Computed values

Crystal, Space group, Case, Functional, Remark, Result
tetragonal NbSi4C5, #119, "neutral carbon vacancy (site 2 of 3), 50-atom cell", DFT (PBEsol), doubtful: the cell isn't fully relaxed, DOS within ~0.4 eV of EF 0.371 states/eV per atom
tetragonal Ti-Mn-Fe-Ru compound Ti10Mn8FeRu, #139, -, PET-OMat-S (machine-learned potential), -, compression modulus 159 GPa
Ag8Au2Sn2BiSb3, Fmm2, -, rMS-RPBEl, -, DOS within ~0.4 eV of EF 0.345 states/eV per atom
monoclinic GeBiSbTe4, #6, -, r²SCAN+rVV10, -, hole effective mass (harmonic mean over directions) 0.570 m_e
monoclinic calcium bismuth oxide (CaBi2O4), #12, "(001) face, 6.1 Å film", WC, -, ionisation energy 5.40 eV
gold bismuth arsenide (AuBi2As), -, "(11-20)-oriented film, about 10 Å thick (on the ordered crystal's own axes), with Cu for the outermost Au", DFT (PBEsol), -, vacuum work function 4.31 eV
monoclinic tantalum palladium selenide (Ta2PdSe6), #12, "tantalum-site niobium, 1 in 6", rev-vdW-DF2, -, substitution energy -0.15 eV
B1 NdP(001), -, 8.7 Å film, BLYP+U, "doubtful: the run may have ended in a false, metastable or unconverged electronic or spin state", maximum local spin moment 3.160 Bohr magnetons
pyrite-type SnO2, -, "tin-site beryllium, 1 in 16", r2SCAN meta-GGA, -, substitution energy 3.78 eV
tetragonal La-Cu-Zn compound La4CuZn, #123, "copper-site nickel, 1 in 4", vdW-DF-cx, doubtful: it includes the strain energy of another functional's geometry, substitution energy -0.02 eV
BaScCuSe3, Cmcm, -, r2SCAN meta-GGA, -, volume per atom 24.2 A^3/atom
cubic Sr4NaB3N6, #229, -, HISS, -, compression modulus 81 GPa
α-WO3, #130, "tungsten-site rhodium, 12.5% Rh", rVV10, "doubtful: the moment doesn't fit the electron count, so bands are partly filled on this k-mesh", cell spin magnetic moment 2.777 Bohr magnetons; maximum local spin moment 1.080 Bohr magnetons
orthorhombic mercury zinc sulfide (HgZn2S3), #36, "(110) face, 7.6 Å film", HSE06 hybrid DFT, -, calculated band gap Eg 2.82 eV
In2GaAl3N6, R3, "neutral In vacancy (site 1 of 2), 48-atom cell", HISS, -, calculated energy separation between the highest filled and lowest empty states 1.171 eV; cell spin magnetic moment 3 Bohr magnetons; maximum local spin moment 0.625 Bohr magnetons
hexagonal WSi2, #180, "tungsten-site gold, 1 in 9", HSE06 hybrid DFT, doubtful: it includes the strain energy of another functional's geometry, substitution energy 4.66 eV
gamma-Ta2Ba4O9, #176, -, TPSS, doubtful: it includes the strain energy of another functional's geometry, E_form -3.02 eV/atom
ziesite (V2Cu2O7), -, -, DFT (PBEsol), not the ground state, E_form -1.70 eV/atom
ilmenite-type ZnGeO3, #148, "germanium-site platinum, 1 in 8", HSE06 hybrid DFT, -, calculated widest gap in the density of states around EF 3.871 eV; calculated energy separation between the highest filled and lowest empty states 3.871 eV
orthorhombic rubidium niobium sulfide (RbNbS3), #36, "(110) face, 12.2 Å film", r2SCAN meta-GGA, -, ionisation energy 4.76 eV
SrMo8C9, R3m, close pair, r²SCAN-L, doubtful: it includes the strain energy of another functional's geometry, pair binding energy (negative = bound) -3.299 eV
triclinic ordered Cd0.75Zn0.25S0.75Te0.25, #1, "cadmium-site silver (site 2 of 6), 1 in 12", r2SCAN meta-GGA, doubtful, calculated widest gap in the density of states around EF 0.660 eV
tetragonal Ti-V-Sn compound TiV5Sn2, #115, "titanium-site hafnium, 1 in 4", DFT (PBEsol), -, DOS within ~0.4 eV of EF 1.329 states/eV per atom
tetragonal lanthanum yttrium aluminum carbide (LaY2AlC), #123, "neutral lanthanum vacancy, 40-atom cell", r²SCAN+SOC, -, DOS within ~0.4 eV of EF 0.625 states/eV per atom